DFT results

hcp Cu (P6_3/mmc, hexagonal) by EAM (force field) → lowest Γ-point phonon frequency excluding acoustic modes (imaginary reported as negative) 112.4 cm-1
S3SeW2 (Pmm2, orthorhombic), uniaxially strained by +2% along [001] by PBE+D3(BJ) → lowest Γ-point phonon frequency excluding acoustic modes (imaginary reported as negative) 27.24 cm-1
willemite-II N4Si3, uniaxially strained by -1% along [001] by DFT (PBE) → lowest Γ-point phonon frequency excluding acoustic modes (imaginary reported as negative) 274.4 cm-1, mean high-frequency relative permittivity 4.688, directionally averaged long-wavelength refractive index 2.165, birefringence n∥ − n⊥ relative to the optic axis -0.005; vs observed: unstrained N4Si3 (amorphous): electronic permittivity 4.2, refractive index 2.05 (infrared)
Al3AsNP (P3m1, trigonal), ε_biax = +2% in the (0001) plane, all other strains zero by MACE-MPA-0 (machine-learned potential) → lowest Γ-point phonon frequency excluding acoustic modes (imaginary reported as negative) 87.71 cm-1
Al2N3Sc (P6_3mc, hexagonal), sheared by +1.12% between the [1-100] and [11-20] axes by r2SCAN meta-GGA → lowest Γ-point phonon frequency excluding acoustic modes (imaginary reported as negative) 73.95 cm-1, mean high-frequency relative permittivity 5.061, directionally averaged long-wavelength refractive index 2.250
AlGa3InP5 (R3m, rhombohedral), +1.5% isotropic strain within the (0001) plane by r2SCAN meta-GGA → lowest Γ-point phonon frequency excluding acoustic modes (imaginary reported as negative) 50.40 cm-1, mean high-frequency relative permittivity 9.127, directionally averaged long-wavelength refractive index 3.021
scheelite-type YVO4 (I41/a) by DFT (PBEsol) → lowest Γ-point phonon frequency excluding acoustic modes (imaginary reported as negative) 148.8 cm-1, mean high-frequency relative permittivity 5.101, directionally averaged long-wavelength refractive index 2.259, birefringence n∥ − n⊥ relative to the optic axis -0.101; vs observed: YVO4 (I41/amd): refractive index 1.97 (at 800 nm); YVO4 (tetragonal, I41/amd): size of the birefringence 0.23 (single crystal, at 589 nm)
Al4P3As (R3m), +3% shear strain between [0001] and [11-20] by DFT (PBE) → lowest Γ-point phonon frequency excluding acoustic modes (imaginary reported as negative) 68.54 cm-1, mean high-frequency relative permittivity 8.477, directionally averaged long-wavelength refractive index 2.912